Computed values

| compound | space group | system | functional | remark | result |
|---|---|---|---|---|---|
| sodium trivanadate (NaV₃O₈) | P2₁/m | (101̄) face | r²SCAN | may be polar | surface energy 0.90 J/m2 |
| MgCuAs | Pnma | H interstitial defect | r²SCAN | - | binding energy of one added H atom -1.24 eV; volume that one added H atom takes up 17.7 Å³; change of the cell's net moment with one H atom added 0.00 μB |
| CsScS₂ | R3̄m | substitutional P on the S site | r2SCAN+rVV10, against HSE06's band edges | - | defect's deepest level, from the nearer band edge 1.07 eV; defect's donor level, below the conduction-band bottom 1.51 eV; dopant acceptor level above the valence-band top 1.07 eV |
| Hf4In5Al | Cmmm | - | r2SCAN+rVV10 | - | density 10.26 g/cm³; energy above competing phases 133 meV/atom; cohesive energy 4.55 eV/atom; states at Fermi level 0.41 per eV per atom |
| (100) TiFeCo₄Si₂ surface | P4/mmm | slab: large | RPBE | - | adsorption energy of Cl by RPBE -1.69 eV |
| AlHf₄N₃ | P6₃/mmc | dilute Cd dopant | r²SCAN | - | heat of solution of Cd on Al's site 0.21 eV; heat of solution of Cd on Al's site at saturation 0.21 eV; change of volume by one atom of Cd on Al's site 3.7 Å³ |
| AlSiTe | R-3m | - | r²SCAN | - | calculated least direct gap 1.63 eV |
| Ra8ZrTi7O24 | I4mm | - | r²SCAN | - | energy of formation -3.31 eV/atom |
| PdSbTe | P2₁3 | - | r2SCAN+rVV10 | - | bulk modulus 91 GPa |
| InSiAs | Imm2 | - | r2SCAN+rVV10 | - | density 4.80 g/cm³; energy above competing phases 93 meV/atom; cohesive energy 3.66 eV/atom |
| YbAu3 | Pmmn | (012) surface | r2SCAN+rVV10 | - | surface energy 1.27 J/m2 |
| pyrochlore Mn₂In₂O₇ | - | - | r2SCAN+U | - | density 6.50 g/cm³; energy above competing phases -26 meV/atom |
| Cd₈Si₈Sb₁₅Te | C2 | - | HSEsol | the magnetic order is undecided | net moment 0.03 μB/atom |
| (110) TmNiSb surface | F4̄3m | no spin | r²SCAN | - | surface energy 1.45 J/m2 |
| Ag2SnSe3 | Cmc21 | - | r²SCAN | - | energy of formation -0.28 eV/atom |
| LuWO₄ | P2/c | - | r2SCAN+U | - | calculated gap's slope with the logarithm of the volume 0.35 eV; gap's slope with pressure -2.0 meV per GPa; calculated least direct gap's slope with the logarithm of the volume 0.45 eV; growth of the moments for 1% more volume 0.12 % |
| PbGe2I6 | R-3m | - | G0W0@r2SCAN (with r2SCAN's spin-orbit coupling added) | - | calculated least direct gap by G0W0 with spin-orbit coupling 2.69 eV; calculated excess of the least direct gap over the band gap by G0W0 with spin-orbit coupling 0.00 eV |
| KAgZrS3 | P21/m | - | r²SCAN | - | electronic permittivity by r2SCAN 6.05 |
| CaAu4Cd2 | I4/mmm | - | r²SCAN | - | shear modulus 24 GPa; Young's modulus 68 GPa |
| Cs₃Sr₂F₇ | I4/mmm | - | r²SCAN | - | net moment 0.00 μB/atom |
| Dy₅Mo₂O₁₂ | C2/m | - | r²SCAN | - | density 7.97 g/cm³; energy above competing phases -34 meV/atom |
| NaInSnSe₄ | I4̄ | - | r2SCAN+rVV10 | - | net moment 0.00 μB/atom |
| MgGeBr₄ | R3̄m | - | r2SCAN+rVV10 | - | shear modulus 11 GPa; Young's modulus 28 GPa |
| Ag₈Hg₈CoSb₇Se₁₆ | P1 | - | r2SCAN+rVV10 | - | largest atomic moment 2.36 μB; magnetisation 0.00 T; size of the spin polarisation at Fermi level 0.00 %; lead of parallel spins over the best other order -5 meV per magnetic atom |
| Mg₂Ag₅In | Pbam | - | r²SCAN | - | volume 18.2 Å³/atom |
| (001) PdSiS₃ surface | C2/m | - | r2SCAN+rVV10 | - | ionization energy 6.21 eV |
| CsGaSe₃ | P2₁/c | - | GGA-PBEsol | - | bulk modulus 11 GPa |
| Th₃Pd₂Cu | P2₁/m | - | r²SCAN | - | volume 23.9 Å³/atom |
| Mn₇Sb₁₀O₁₈Cl₈ | P1̄ | - | r2SCAN+U+rVV10 | - | volume 18.2 Å³/atom |
| (214) Sc₄AgIn₃ surface | P4/mmm | - | r²SCAN | - | work function 3.61 eV |
| FeCo5 | Cmmm | (111) surface | r²SCAN | - | surface energy 2.70 J/m2 |
| TiSCl | Pmmn | (012) surface | r2SCAN+rVV10 | - | work function 5.27 eV |